Simulation summary

According to DFT (LDA), Mg3Hg2Se5 (I-4m2, tetragonal) (remark: doubtful: it includes the strain energy of another functional's geometry) has a formation energy of -0.84 eV per atom.
At the N12 level, SrCuO2 (Cmmm) shows a formation energy of -1.58 eV per atom.